Simulation summary

Y4Ni3Ga16 intermetallic (space group P4/mmm) by r2SCAN meta-GGA -> Re(ε) at 633 nm 1.0, dielectric loss factor ε″ at 633 nm wavelength 31
Rh4AgGa5 (space group P4/mmm) by r2SCAN meta-GGA -> 4d orbital population per Rh atom (occupied states) 8.4, barycentre of the filled part of the Rh 4d band referenced to the Fermi energy -3.18 eV, 4d orbital population per Ag atom (occupied states) 9.7, barycentre of the filled part of the Ag 4d band referenced to the Fermi energy -5.72 eV, 4s orbital population per Ga atom (occupied states) 1.0, barycentre of the filled part of the Ga 4s band referenced to the Fermi energy -7.93 eV
C15H11Cl2N3O2S (space group P-1) by r2SCAN+rVV10 -> electric field gradient (EFG) Vzz at sulfur nuclei 21.0 ×10²¹ V/m², sulfur electric field gradient (EFG) asymmetry parameter 0.68, S quadrupolar coupling magnitude 35.2 MHz, max. NQR freq. (S) 18.9 MHz
lanthanum palladium silicide (La4PdSi3) (space group Pmm2) by r2SCAN meta-GGA -> ρλ figure of merit along the worst transport axis 63.4 ×10⁻¹⁶ Ω m², current spin polarisation P 25 %
strontium copper iron oxide (Sr2CuFeO6) (space group P4/mmm) by r2SCAN+U -> volume 11.3 Å^3/atom
Hf2MnCo2 intermetallic (space group Immm) by r2SCAN meta-GGA -> maximum integrated spin magnetization within an atomic sphere 3.30 μB
CaPt2InSn intermetallic (space group P21/m) by r2SCAN meta-GGA (remark: metallic, and in good metals electrons carry most of the heat) -> B/G ratio 8.93, P-wave velocity VP 3.40 km/s, transverse sound velocity 1.06 km/s, average acoustic velocity 1.21 km/s, TD 128 K, minimum lattice contribution to the thermal conductivity 0.39 W/(m·K)
Pd3Ag2Au intermetallic (space group P21/m) by r2SCAN meta-GGA -> Pd-4d N(EF) per eV per Pd atom 0.69, Ag-4d N(EF) per eV per Ag atom 0.074, Au-5d N(EF) per eV per Au atom 0.14
thallium hafnium tin telluride (Tl2HfSnTe4) (space group P2/m) by r2SCAN+rVV10 -> calculated E_gap 0.05 eV
lead gallium neptunium chloride (PbGa2NpCl8) (space group P2/m) by r2SCAN+rVV10 -> electric field gradient (EFG) Vzz at lead nuclei 14.3 ×10²¹ V/m², lead electric field gradient (EFG) asymmetry parameter 0.99, electric field gradient (EFG) Vzz at gallium nuclei 4.07 ×10²¹ V/m², gallium electric field gradient (EFG) asymmetry parameter 0.47, Ga quadrupolar coupling magnitude 16.8 MHz, max. NQR freq. (Ga) 8.72 MHz
lead zirconium oxide (PbZrO3) (space group P4mm) by r2SCAN meta-GGA -> electric field gradient (EFG) Vzz at lead nuclei -3.05 ×10²¹ V/m², lead electric field gradient (EFG) asymmetry parameter 0.00, electric field gradient (EFG) Vzz at zirconium nuclei -0.25 ×10²¹ V/m², zirconium electric field gradient (EFG) asymmetry parameter 0.00, Zr quadrupolar coupling magnitude 1.07 MHz, max. NQR freq. (Zr) 0.321 MHz
Ta4C2N (space group R-3m) by r2SCAN meta-GGA -> interband ε2 at 0.5 eV 54, interband ε2 at 0.75 eV 33, interband ε2 at 1 eV 30, interband ε2 at 1.25 eV 25, interband ε2 at 1.5 eV 20, interband ε2 at 2 eV 22
Rb2Cr2GeSe6 (space group C2/m) by r2SCAN+rVV10 -> electron effective mass 1.50 m_e
La6BiP2S3 (space group C2/m) by r2SCAN+rVV10 (remark: metallic, and in good metals electrons carry most of the heat) -> B/G ratio 1.76, P-wave velocity VP 4.71 km/s, transverse sound velocity 2.68 km/s, average acoustic velocity 2.98 km/s, TD 292 K, minimum lattice contribution to the thermal conductivity 0.61 W/(m·K)
FrBiPo2 (space group R-3m) by r2SCAN+rVV10 shifted to the HSE06 gap -> n(E ⊥ c) at 589 nm 4.78, RI at 589 nm (along c) 4.41
CsRb3P2O7 (space group C2/m) by r2SCAN meta-GGA -> E_f -2.40 eV per atom
CaMg4In5 intermetallic (space group P4/mmm) by r2SCAN meta-GGA -> plasma frequency 7.22 eV, Fermi velocity vF (rms) 11.4 ×10⁵ m/s, λ × ρ0 11.4 ×10⁻¹⁶ Ω m², lowest Drude plasma frequency 5.03 eV, plasma frequency along the direction where it is highest 8.09 eV, product of resistivity and electron mean free path along the most favourable axis 9.41 ×10⁻¹⁶ Ω m²
yttrium iron cobalt boride (YFeCoB2) (space group I-4m2) by r2SCAN meta-GGA -> magnetic moment 0.00 μ_B/atom
Pt2Ga2Bi intermetallic (space group I4/mmm) by r2SCAN meta-GGA -> interband ε2 at 0.5 eV 64, interband ε2 at 0.75 eV 46, interband ε2 at 1 eV 36, interband ε2 at 1.25 eV 36, interband ε2 at 1.5 eV 34, interband ε2 at 2 eV 19
Sr3Ca2(PO4)3F (space group P1) by r2SCAN meta-GGA -> effective mass of holes at 12° to the a-axis 10 m_e, hole mass mh at 16° off the b-axis 33 m_e, effective mass of holes at 10° to the ab-plane normal 40 m_e
Ru2TiAl intermetallic (space group P4/mmm) by r2SCAN meta-GGA -> mean net atomic charge of Ru from Bader analysis -1.70 e, mean net atomic charge of Ti from Bader analysis 1.47 e, mean net atomic charge of Al from Bader analysis 1.92 e
VMo intermetallic (space group Cmmm) by r2SCAN meta-GGA -> density of electronic states at εF 0.82 per eV per atom
La8Bi4SbTe3 (space group R-3m) by r2SCAN+rVV10 -> volume 35.2 Å^3/atom
Cd2AsCl2 (space group P21/c) by r2SCAN+rVV10 -> single-crystal elastic constant C46 1.5 GPa
Zr2Rh4In3 intermetallic (space group C2/m) by r2SCAN meta-GGA -> electric field gradient (EFG) Vzz at zirconium nuclei 5.85 ×10²¹ V/m², zirconium electric field gradient (EFG) asymmetry parameter 0.19, Zr quadrupolar coupling magnitude 24.9 MHz, max. NQR freq. (Zr) 7.41 MHz
BaAg2Sn2 intermetallic (space group P4/nmm) by r2SCAN meta-GGA -> calculated E_gap 0.00 eV
thallium barium neptunium sulfide (TlBaNpS4) (space group I4mm) by r2SCAN+rVV10 -> magnetic moment 0.00 μ_B/atom
cesium aluminum chloride (Cs2AlCl5) (space group P21/c) by r2SCAN+rVV10 -> dNN(Al–Cl) 2.13 angstrom, dNN(Cs–Cl) 3.27 angstrom
Ca2Ag3Zn2 intermetallic (space group C2/m) by r2SCAN meta-GGA -> plasma frequency 4.98 eV, Fermi velocity vF (rms) 7.07 ×10⁵ m/s, λ × ρ0 14.8 ×10⁻¹⁶ Ω m², lowest Drude plasma frequency 3.86 eV, plasma frequency along the direction where it is highest 5.46 eV, product of resistivity and electron mean free path along the most favourable axis 12.8 ×10⁻¹⁶ Ω m²
PtPaO5 (space group C2/c) by r2SCAN meta-GGA -> calculated electronic band gap Eg with SOC included 0.00 eV
TlFe(SeO4)2 (space group R-3) by HSE06 hybrid DFT -> max abs(m) in Fe atomic spheres 4.10 μB
Pd7PtAg4 (space group P-1) by r2SCAN meta-GGA -> mean net atomic charge of Pd from Bader analysis -0.05 e, mean net atomic charge of Pt from Bader analysis -0.26 e, mean net atomic charge of Ag from Bader analysis 0.14 e